DFT results

## MoSnS4 [Cm, no. 8], two-dimensional structure, thickness 1 layer
PBE+D3(BJ) results
density of states N(E) averaged over approximately E_F ± 0.2 eV: 0.350 states/eV per atom

## L12 TaCo3 [Pm-3m], (111) surface, 4.2 Å film
DFT-PBE results
density of states N(E) averaged over approximately E_F ± 0.2 eV: 1.972 states/eV per atom

## AgCu [C2/m], (001) surface, 17.2 Å film
vdW-DF-C09 results
density of states N(E) averaged over approximately E_F ± 0.2 eV: 0.290 states/eV per atom

## PtSb, film, in (10-10) orientation,, thickness ≈ 11 Å
revPBE results
density of states N(E) averaged over approximately E_F ± 0.2 eV: 0.485 states/eV per atom

## ordered PtGe0.5Si0.5 [P21/m, no. 11], (010) surface plane, 3.7 Å thick film
DFT-PBE results
density of states N(E) averaged over approximately E_F ± 0.2 eV: 0.562 states/eV per atom

## NiPtCoFe3 [Amm2, no. 38]
DFT (r2SCAN) results
density of states N(E) averaged over approximately E_F ± 0.2 eV: 0.874 states/eV per atom
spin polarization near E_F: -68.01 %
largest local spin magnetic moment μ_spin: 3.116 Bohr magnetons

## NbSSe [P63mc, no. 186], two-dimensional structure, 3 layers thick
DFT (LDA) results
density of states N(E) averaged over approximately E_F ± 0.2 eV: 0.905 states/eV per atom

## bcc In, (111) surface plane, 7.7 Å thick film
DFT (r2SCAN) results
remark: doubtful
density of states N(E) averaged over approximately E_F ± 0.2 eV: 0.396 states/eV per atom

## Ga3PdLa [I-4m2, no. 119], (100) surface plane, 8.5 Å thick film
DFT (LDA) results
density of states N(E) averaged over approximately E_F ± 0.2 eV: 0.423 states/eV per atom

## NiFeB [Ima2, no. 46]
DFT-PBEsol results
density of states N(E) averaged over approximately E_F ± 0.2 eV: 0.783 states/eV per atom
spin polarization near E_F: -33.99 %
largest local spin magnetic moment μ_spin: 1.762 Bohr magnetons

## BeAu [P213, no. 198], (001) surface plane, 4.7 Å thick film
r2SCAN+D3(BJ)-ATM results
density of states N(E) averaged over approximately E_F ± 0.2 eV: 0.359 states/eV per atom

## BaAu2 [P6/mmm], (11-20) surface, 7.2 Å film
DFT (r2SCAN) results
remark: doubtful
density of states N(E) averaged over approximately E_F ± 0.2 eV: 0.251 states/eV per atom

## NiPd [P-6m2, no. 187], (11-20) surface plane, 8.0 Å thick film
DFT (r2SCAN) results
density of states N(E) averaged over approximately E_F ± 0.2 eV: 0.924 states/eV per atom
spin polarization near E_F: -70.75 %
largest local spin magnetic moment μ_spin: 1.074 Bohr magnetons

## C54-TiSi2, (100) surface plane, 6.0 Å thick film
DFT-PBEsol results
density of states N(E) averaged over approximately E_F ± 0.2 eV: 0.718 states/eV per atom

## HfSeTe [P-3m1, no. 164], two-dimensional structure, 4 layers thick
DFT-PBE results
density of states N(E) averaged over approximately E_F ± 0.2 eV: 0.215 states/eV per atom

## CoNiS2 [P-3m1, no. 164], (10-10) surface plane, 8.7 Å thick film
DFT-PBEsol results
density of states N(E) averaged over approximately E_F ± 0.2 eV: 0.918 states/eV per atom

## TiGe2 [Immm, no. 71], (010) surface plane, 7.0 Å thick film
DFT-PBE results
density of states N(E) averaged over approximately E_F ± 0.2 eV: 0.628 states/eV per atom

## NbMo5 [P2/m], (100) surface, 5.5 Å film
DFT (r2SCAN) results
density of states N(E) averaged over approximately E_F ± 0.2 eV: 1.075 states/eV per atom

## Pd2GeSi [Pmn21], (100) surface, 5.2 Å film
DFT (r2SCAN) results
density of states N(E) averaged over approximately E_F ± 0.2 eV: 0.367 states/eV per atom

## Sn2NiPt [Pnnm, no. 58], (010) surface plane, 10.6 Å thick film
DFT-PBE results
density of states N(E) averaged over approximately E_F ± 0.2 eV: 0.523 states/eV per atom

## SbVS4 [P2/m]
PBE+D3(BJ) results
remark: doubtful
density of states N(E) averaged over approximately E_F ± 0.2 eV: 0.395 states/eV per atom

## Sn4Pt [Ccce, no. 68], (001) surface plane, 6.4 Å thick film
DFT-PBEsol results
density of states N(E) averaged over approximately E_F ± 0.2 eV: 0.503 states/eV per atom

## rhombohedral Bi [R-3m, no. 166], (0001) surface plane, 15.5 Å thick film
DFT-PBE results
remark: doubtful
density of states N(E) averaged over approximately E_F ± 0.2 eV: 0.117 states/eV per atom

## Ru, (10-10) surface plane, 4.7 Å thick film
LDA (VWN) results
density of states N(E) averaged over approximately E_F ± 0.2 eV: 1.442 states/eV per atom